Simulation summary

[r2SCAN] monoclinic Sr₈Be₂GeSi₅O₁₆(BO₃)₄ (P2, No. 3): electronic permittivity = 2.86, lowest optical vibration at Γ = 79 cm⁻¹, highest vibration at Γ, with the longitudinal shift = 1426 cm⁻¹
[r2SCAN+rVV10] triclinic Tl₂GeS₄ (P1̄, No. 2): volume = 26.5 Å³/atom
[HSE06] tetragonal Li₃B₅O₈(OH)₂ (P4₁2₁2, No. 92): calculated band gap = 7.88 eV
[r2SCANh] monoclinic Zn₂I₃Cl₃ (C2, No. 5): static dielectric constant = 6.5
[r2SCAN] monoclinic Ag₄Pd₄Au₂Po₄Te₇ (C2/m, No. 12): density = 9.52 g/cm³, energy above competing phases = 93 meV/atom, cohesive energy = 2.94 eV/atom, states at Fermi level = 0.58 per eV per atom
[r2SCAN+DMFT at 600 K with a fixed double counting, paramagnetic, from the conductivity under 0.5 eV] Lu3Fe2Si3 (Cmcm): plasma energy of the conductivity under 0.5 eV by DMFT = 2.71 eV
[HSE06+D3] rhombohedral InAl₄BiSb₄ (R3m, No. 160): volume = 29.6 Å³/atom
[HSE06] Ag2MgF8 (P21/c): birefringence at 193 nm on HSE06's bands = 0.213